DFT results

At the r2SCAN+rVV10 level, (In2O3)0.205(SnO2)0.41(ZnO)0.386 glass (remark: a learned potential made the glass) shows a density of 6.55 g/cm³.

According to r2SCAN, amorphous Co71B22Zr7 (remark: a learned potential made the glass) has a harmonic heat capacity (100 K) of 0.220 J/(g K), a harmonic heat capacity (150 K) of 0.309 J/(g K), a harmonic heat capacity (200 K) of 0.364 J/(g K), a harmonic heat capacity (250 K) of 0.398 J/(g K), a harmonic heat capacity (300 K) of 0.422 J/(g K) and a harmonic heat capacity (400 K) of 0.449 J/(g K).

At the r2SCAN with HSE06's shift level, Ga28Sb32Te40 glass (remark: a learned potential made the glass) shows a refractive index at 1550 nm of 4.404.

According to r2SCAN+rVV10, Sb40Te60 glass (remark: a learned potential made the glass) has a harmonic heat capacity (100 K) of 0.169 J/(g K), a harmonic heat capacity (150 K) of 0.184 J/(g K), a harmonic heat capacity (200 K) of 0.190 J/(g K), a harmonic heat capacity (250 K) of 0.193 J/(g K), a harmonic heat capacity (300 K) of 0.195 J/(g K) and a harmonic heat capacity (400 K) of 0.197 J/(g K).

At the r2SCAN+rVV10 level, Si0.65Al0.3Ca0.05O0.686N0.743 glass (remark: a learned potential made the glass) shows a harmonic heat capacity (100 K) of 0.207 J/(g K), a harmonic heat capacity (150 K) of 0.363 J/(g K), a harmonic heat capacity (200 K) of 0.504 J/(g K), a harmonic heat capacity (250 K) of 0.623 J/(g K), a harmonic heat capacity (300 K) of 0.723 J/(g K) and a harmonic heat capacity (400 K) of 0.870 J/(g K).

According to r2SCAN+rVV10, 69.1SiO2·23.5Al2O3·7.4CaO glass (remark: a learned potential made the glass) has a mean Born charge (Al) of 2.65 e, a mean Born charge (Ca) of 2.33 e, a mean Born charge (O) of -1.66 e and a mean Born charge (Si) of 3.14 e.

According to r2SCAN+rVV10, 41.8Ta2O5·58.2ZrO2 glass (remark: a learned potential made the glass) has a density of 6.828 g/cm³, a Young's modulus of 105.956 GPa, a mean coordination of the cations of 5.951, a mean bond length of 2.036 Å and a formation energy of -3.253 eV/atom.

At the r2SCAN+rVV10 level, (TiO2)0.78(ZrO2)0.22 glass (remark: a learned potential made the glass) shows a mean Born charge (O) of -2.67 e, a mean Born charge (Ti) of 5.27 e and a mean Born charge (Zr) of 5.57 e.

At the r2SCAN+rVV10 level, Ge15Sb34Se51 glass (remark: a learned potential made the glass) shows a mean Born charge (Ge) of 2.32 e, a mean Born charge (Sb) of 2.05 e and a mean Born charge (Se) of -2.05 e.

At the r2SCAN+rVV10 level, 70.9La2O3·29.1ZrO2 glass (remark: a learned potential made the glass; this method failed its lab check; its conductivities tend to be low) shows a Allen-Feldman thermal conductivity (100 K) of 0.443 W/(m K), a Allen-Feldman thermal conductivity (150 K) of 0.582 W/(m K), a Allen-Feldman thermal conductivity (200 K) of 0.671 W/(m K), a Allen-Feldman thermal conductivity (250 K) of 0.727 W/(m K), a Allen-Feldman thermal conductivity (400 K) of 0.807 W/(m K) and a Allen-Feldman thermal conductivity (500 K) of 0.829 W/(m K).

According to r2SCAN+rVV10, amorphous Zr60Ba40 oxide (remark: a learned potential made the glass; this method failed its lab check; its conductivities tend to be low) has a Allen-Feldman thermal conductivity (600 K) of 0.731 W/(m K).

At the r2SCAN level, a substitutional palladium impurity at the silicon site in Si42.86N57.14 glass (at.%) (Δμ_Pd = 0 (fcc Pd), Δμ_Si = 0 (elemental Si), EF − E_VBM = 0, site average) (remark: the same calculation in HSE06 failed its lab check in oxides; a learned potential made the glass) shows a formation energy (charge +1) of 6.35 eV, a formation energy (charge 0) of 6.28 eV, a formation energy (charge -1) of 6.87 eV, a formation energy (charge -2) of 8.29 eV and a formation energy (charge -3) of 10.82 eV.